DFT results

Q: What does r2SCAN give for the Zr₂FeNi₆ (111̄) surface (C2/m, no. 12)?
A: The surface energy is 2.32 J/m2.

Task: estimate the r2SCAN+rVV10 result for Y₂O₂Se (I4/mmm, no. 139).
Answer: bulk modulus 93 GPa

Task: estimate the r2SCAN result for the (130) surface of Th3In2C (Cmmm).
Answer: surface energy 1.12 J/m2

Q: What does r2SCAN give for the BaTi₂O₅ (010) surface (C2, no. 5)?
A: The surface energy is 0.94 J/m2.

Task: estimate the r2SCAN result for Mn5GeSi2 (Amm2).
Answer: volume 13.1 Å³/atom

Q: What does r2SCAN, with independent particles give for Dy₃Pd₂Ge₃ (Cmcm, no. 63)?
A: The film's extinction coefficient k at 365 nm is 2.07 and the film's refractive index n at 365 nm is 2.59.

Task: estimate the r2SCAN result for Hf₂Pd₂Au (Cmcm, no. 63).
Answer: shear modulus 57 GPa and Young's modulus 154 GPa

Task: estimate the PBEsol result for TiTa₂Nb₂ (C2/m, no. 12).
Answer: bulk modulus 177 GPa

Task: estimate the an index that was given by hand result for IrBi₃ (Im3̄, no. 204) (gap: HSE06) (remark: with an index that was given by hand).
Answer: mask's difference in best focus between two pitches 15.6 nm, thickness for an optical density of 3 at 193 nm 64 nm, contrast of the mask's dense lines 93.5 %, film's refractive index n at 193 nm 0.84 and film's extinction coefficient k at 193 nm 1.79

Task: estimate the r2SCAN result for CaZn2N2 (P-3m1).
Answer: lattice thermal conductivity in its best direction at 300 K by the Boltzmann equation in r2SCAN 10.35 W/(m K)

Q: What does r2SCAN+rVV10 give for the RhPd₃Bi₈ (102) surface (P2/m, no. 10)?
A: The work function is 4.34 eV.

Q: What does r2SCAN give for TcZnSn4 (I4/mcm)?
A: The energy of formation is -0.04 eV/atom.

Q: What does G₀W₀@r2SCAN (with r2SCAN's spin-orbit coupling added) give for BeSiBiP (Cc, no. 9)?
A: The calculated least direct gap by G0W0 with spin-orbit coupling is 0.93 eV and the calculated excess of the least direct gap over the band gap by G0W0 with spin-orbit coupling is 0.06 eV.

Q: What does r2SCAN, with independent particles give for Ti₆Rh₇Ga₁₆ (Fm3̄m, no. 225) (gap: HSE06)?
A: The thickness for an optical density of 3 at 193 nm is 47 nm, the film's refractive index n at 193 nm is 1.96 and the film's extinction coefficient k at 193 nm is 2.27.

Q: What does r2SCAN+rVV10 give for Sc₃Pt₂ (P4/mbm, no. 127)?
A: The bulk modulus is 123 GPa.

Task: estimate the r2SCAN, from the Fermi surface result for Hf3C2O (C2/m).
Answer: mean plasma frequency 4.55 eV

Task: estimate the r2SCAN, with independent particles result for Tm₂CdPb₃ (Cmmm, no. 65) (gap: HSE06).
Answer: thickness for an optical density of 3 at 193 nm 52 nm, film's refractive index n at 193 nm 0.85 and film's extinction coefficient k at 193 nm 2.18

Task: estimate the r2SCAN+rVV10, from the Fermi surface result for LiNb₂B₆ (P6/mmm, no. 191).
Answer: mean plasma frequency 4.75 eV

Task: estimate the r2SCAN result for the (11-26) surface of Ca2Au6Si3 (R-3c).
Answer: surface energy 0.82 J/m2

Task: estimate the r2SCAN+rVV10 result for ordered HgTe₀.₅Se₀.₂₅S₀.₂₅ (I4̄2m, no. 121).
Answer: width of the hyperbolic range of photon energy 0.00 eV, chroma C* 2, lightness L* 64, redness a* 1, yellowness b* 2 and share of sunlight that a flat surface absorbs 68 %

Task: estimate the r2SCAN result for FeB-type MnB.
Answer: ratio of the second-greatest to the greatest of the three principal plasma energies 1, share of sunlight that a flat surface absorbs 42 %, transmittance of daylight through a film 10 nm thick 19 %, plasmonic quality −ε1/ε2 at 633 nm 0.00, reflectance at 633 nm 59 % and contrast of the reflectance between polarisations at 633 nm 13 points

Task: estimate the r2SCAN result for Sr3GaGe3 (C2/m).
Answer: energy of formation -0.63 eV/atom

Q: What does r2SCAN+rVV10 give for Y₃Si₂ (P4/mbm, no. 127) (remark: the magnetic order is undecided)?
A: The largest atomic moment is 0.12 μB, the magnetisation is 0.07 T and the size of the spin polarisation at Fermi level is 14 %.

Task: estimate the r2SCAN+rVV10 result for simple cubic As.
Answer: energy of formation 0.13 eV/atom
In the lab, As (yellow) shows a formation enthalpy of 14.6 kJ/mol, or 0.151 eV/atom (298 K).